{"compound": "PdSe", "space_group": "P-3m1", "method": "DFT-PBE", "average DOS within approximately ±0.4 eV of the Fermi level [states/eV per atom]": 0.535}
{"compound": "Ru11Rh", "space_group": "Amm2", "system": "neutral vacancy on the ruthenium sublattice (site 8 of 8), 36-atom cell", "method": "DFT-PBEsol", "average DOS within approximately ±0.4 eV of the Fermi level [states/eV per atom]": 0.882}
{"compound": "HfZrTi2N4", "space_group": "P-1", "method": "DFT (r2SCAN)", "average DOS within approximately ±0.4 eV of the Fermi level [states/eV per atom]": 0.392}
{"compound": "ordered Sn0.125Ge0.625Si0.25", "space_group": "P3m1", "method": "LAK", "average DOS within approximately ±0.4 eV of the Fermi level [states/eV per atom]": 0.049}
{"compound": "tetragonal WSi2", "system": "vanadium substitutional on tungsten, under -2.4% of biaxial strain in the (001) plane, 1 in 9", "method": "DFT-PBEsol", "average DOS within approximately ±0.4 eV of the Fermi level [states/eV per atom]": 0.183}
{"compound": "Si3CGe2", "space_group": "Cm", "method": "DFT (r2SCAN)", "average DOS within approximately ±0.4 eV of the Fermi level [states/eV per atom]": 0.068}
{"compound": "GaBSb2", "space_group": "P3m1", "system": "neutral vacancy on the boron sublattice (site 1 of 2), 32-atom cell", "method": "DFT-PBE", "average DOS within approximately ±0.4 eV of the Fermi level [states/eV per atom]": 0.155}
{"compound": "Sn6Ge3Si5", "space_group": "Cm", "method": "r²SCAN+rVV10", "average DOS within approximately ±0.4 eV of the Fermi level [states/eV per atom]": 0.074}
{"compound": "W2MoN3", "space_group": "R32", "system": "neutral vacancy on the nitrogen sublattice, 24-atom cell", "method": "DFT-PBEsol", "average DOS within approximately ±0.4 eV of the Fermi level [states/eV per atom]": 0.442}
{"compound": "GaAl2", "space_group": "P-3m1", "system": "zinc substitutional on gallium, 1 in 9", "method": "rev-vdW-DF2", "remark": "doubtful", "average DOS within approximately ±0.4 eV of the Fermi level [states/eV per atom]": 0.335}
{"compound": "Si-II (001) surface", "system": "4.0 Å film", "method": "SCC-DFTB (tight binding)", "remark": "doubtful", "average DOS within approximately ±0.4 eV of the Fermi level [states/eV per atom]": 0.707}
{"compound": "B1 NbC", "method": "DFT-PBEsol", "average DOS within approximately ±0.4 eV of the Fermi level [states/eV per atom]": 0.359}
{"compound": "TaNb2Sb", "space_group": "Ama2", "method": "LAK", "average DOS within approximately ±0.4 eV of the Fermi level [states/eV per atom]": 0.478, "ΔH_mix relative to Nb3Sb (Pm-3n) and Ta3Sb (Pm-3n) [meV atom⁻¹]": 2.389}
{"compound": "AuCu3Sn4", "space_group": "P-3m1", "method": "DFT (r2SCAN)", "average DOS within approximately ±0.4 eV of the Fermi level [states/eV per atom]": 0.316}
{"compound": "NbWS4", "space_group": "P-6m2", "method": "DFT (r2SCAN)", "average DOS within approximately ±0.4 eV of the Fermi level [states/eV per atom]": 0.350}
{"compound": "Mn2FeSSe2", "space_group": "P3m1", "system": "neutral vacancy on the selenium sublattice (next to 3 Fe and 3 Mn), 24-atom cell", "method": "WC", "average DOS within approximately ±0.4 eV of the Fermi level [states/eV per atom]": 0.729, "spin polarisation in the vicinity of the Fermi level [%]": -14.58, "total spin magnetic moment of the cell [μB]": 40.19, "maximum site-projected spin moment [μB]": 4.147}
{"compound": "WGeSi", "space_group": "Cm", "method": "DFT-PBE", "average DOS within approximately ±0.4 eV of the Fermi level [states/eV per atom]": 0.211}
{"compound": "TaW2MoN4", "space_group": "P-3m1", "system": "Bi substituting for Ta, 1 in 4", "method": "rVV10", "average DOS within approximately ±0.4 eV of the Fermi level [states/eV per atom]": 0.441}
{"compound": "Mo5Ge3", "space_group": "I4/mcm", "system": "indium substitutional on germanium (next to 2 Ge and 8 Mo), 8.33% In", "method": "DFT (r2SCAN)", "average DOS within approximately ±0.4 eV of the Fermi level [states/eV per atom]": 0.580}
{"compound": "Co3NiSiGe", "space_group": "Pm", "system": "palladium substitutional on cobalt (next to 5 Co, 2 Ge, 3 Ni and 3 Si), 16.7% Pd", "method": "WC", "average DOS within approximately ±0.4 eV of the Fermi level [states/eV per atom]": 0.822, "spin polarisation in the vicinity of the Fermi level [%]": -29.37, "total spin magnetic moment of the cell [μB]": 2.56, "maximum site-projected spin moment [μB]": 0.687}
{"compound": "Pt3PdGe2Si2", "space_group": "Pm", "method": "SCAN", "average DOS within approximately ±0.4 eV of the Fermi level [states/eV per atom]": 0.259}
{"compound": "Li2AgSn", "space_group": "Fm-3m", "method": "DFT (LDA)", "average DOS within approximately ±0.4 eV of the Fermi level [states/eV per atom]": 0.308}
{"compound": "rock-salt ScAs", "space_group": "Fm-3m", "system": "neutral Li interstitial, 32-atom cell", "method": "LAK", "average DOS within approximately ±0.4 eV of the Fermi level [states/eV per atom]": 0.130}
{"compound": "PtCuAsS2", "space_group": "Cmc21", "system": "Ni substituting for Pt, 1 in 6", "method": "DFT-PBEsol", "average DOS within approximately ±0.4 eV of the Fermi level [states/eV per atom]": 0.294}